Calculated properties

In the lab, LiSr4B3N6 (Im-3m) shows a density of 3.797 g/cm³ (cubic, X-ray density). We ran DFT (PBEsol) on LiSr₄B₃N₆ [Im-3m, No. 229] and found that its density is 3.91 g/cm³ and its energy above competing phases is -37 meV/atom.

When the (112) surface of TiPt2Zn [I4/mmm] is calculated with DFT (r2SCAN), the adsorption energy of whole H2 in r2SCAN is -0.31 eV.

We ran r2SCAN+rVV10 on Sn₂GeN₄ [Fd-3m, No. 227] and found that its formation energy is 0.0 eV per atom.

We ran DFT (r2SCAN) on marcasite-type CoTe₂ and found that its bulk modulus is 75 GPa.